Ta10CuPd (space group P-1, no. 2) was studied in PBEsol, where its DOS near EF (about ±0.4 eV) equals 0.819 states/eV per atom, its modulus of rigidity (Hill average) equals 64.58 GPa, its VRH Young's modulus equals 175.6 GPa, its highest phonon frequency at q = 0 for the cell used in the calculation equals 184.2 cm-1, its energy relative to the composition-weighted average of Ta5Cu and Ta5Pd in their C2/m forms equals 6.147 meV atom⁻¹ and its VRH Poisson's ratio equals 0.360.